DFT results

With PBEsol, we obtain for LaYPt₄Ga₄ [P4mm, #99] (1/1 superlattice) a near-Fermi-level density of states (DOS, window half-width ≈ 0.4 eV) of 0.561 states/eV per atom. Calculations on ordered HfTa₀.₅Nb₀.₅Cr₄ [P4̄m2, #115] (1/1 superlattice) with PBEsol yield a near-Fermi-level density of states (DOS, window half-width ≈ 0.4 eV) of 0.755 states/eV per atom, a Voigt–Reuss–Hill shear modulus of 85.73 GPa, an aggregate Young's modulus Y (VRH) of 228.8 GPa, a polycrystalline Poisson's ratio ν (Hill average) of 0.334, a v_L (polycrystal) of 5.743 km/s and a shear sound speed (polycrystalline) of 2.866 km/s. Calculations on Sc₄Ru₂LiCu [P4/nmm, #129] (2/2 superlattice) with HSE06 yield a near-Fermi-level density of states (DOS, window half-width ≈ 0.4 eV) of 0.497 states/eV per atom. With PBEsol, we obtain for TaNb5 [P-3m1] a near-Fermi-level density of states (DOS, window half-width ≈ 0.4 eV) of 1.390 states/eV per atom. Calculations on Cu₂SnSTe₂ [Imm2, #44] with HSE06 yield a near-Fermi-level density of states (DOS, window half-width ≈ 0.4 eV) of 0.114 states/eV per atom. Calculations on Pd₄Au [Immm, #71] with r²SCAN yield a near-Fermi-level density of states (DOS, window half-width ≈ 0.4 eV) of 1.452 states/eV per atom. With HISS+SOC, we obtain for Ti₃SnN [Cmcm, #63] a near-Fermi-level density of states (DOS, window half-width ≈ 0.4 eV) of 0.413 states/eV per atom. With PBEsol, we obtain for Hf₄CuZnGa₂ [R3̄m, #166] a near-Fermi-level density of states (DOS, window half-width ≈ 0.4 eV) of 0.633 states/eV per atom. With HSEsol, we obtain for YbNiPtAs₂ [P4/mmm, #123] (2/2 superlattice) a near-Fermi-level density of states (DOS, window half-width ≈ 0.4 eV) of 0.384 states/eV per atom. With rMS-RPBEl, we obtain for ordered Hf₀.₅Zr₀.₅TiGe [P2₁/m, #11] (2/2 superlattice) a near-Fermi-level density of states (DOS, window half-width ≈ 0.4 eV) of 0.783 states/eV per atom. With HSEsol, we obtain for CaCoSi [P4/nmm, #129] a near-Fermi-level density of states (DOS, window half-width ≈ 0.4 eV) of 0.370 states/eV per atom. With r²SCAN, we obtain for Ta₅Ru [Cmmm, #65] a near-Fermi-level density of states (DOS, window half-width ≈ 0.4 eV) of 0.760 states/eV per atom.